Computed values

transition-state theory on r²SCAN+rVV10 gives the reaction Mo(cht)(CO)3 → Mo(cht)(CO)2* + CO (Mo(cht)(CO)3 = tricarbonyl(cycloheptatriene)molybdenum) at a full inhibitor layer of acetylacetone (enol) (bound by Hacac + NH2* → C5H7O2* + NH3; 3.4 per nm²), less one molecule per cell, on a-Si₃N₄ surface bearing 4.3 NH₂ groups and 4.3 NH groups per nm² (1.16 nm² supercell, gas pressure 10 Pa) (remark: not checked against measurements; from a constrained structure, not a true saddle; its edge-sharing tetrahedra may be unusually reactive; one patch of a glass that a learned potential made; the slab has a lower form; with estimated vibrations) a log10 of the frequency factor for reaction of the adsorbed molecule in s⁻¹ at 250 °C of 12.3 and a decadic logarithm of the rate coefficient in s⁻¹ for reaction out of the adsorbed state at 250 °C of -16.9.